Computed values

SrWN3 in P1
functional: r2SCAN
hydrogenic donor binding energy: 129.7 meV
aB* of a hydrogen-like donor: 3.34 angstrom
effective static dielectric constant seen by a point charge: 16.2

Tl3NbSe4 in I-43m
functional: r2SCAN+rVV10
hydrogenic donor binding energy: 72.2 meV
aB* of a hydrogen-like donor: 5.9 angstrom
effective static dielectric constant seen by a point charge: 18.6

Rb2AgPS4 in P-1
functional: r2SCAN
hydrogenic donor binding energy: 200.0 meV
aB* of a hydrogen-like donor: 5.4 angstrom
effective static dielectric constant seen by a point charge: 7.3

SrIn2Se4 in Fddd
functional: r2SCAN+rVV10
hydrogenic donor binding energy: 31.9 meV
aB* of a hydrogen-like donor: 21.3 angstrom
effective static dielectric constant seen by a point charge: 10.6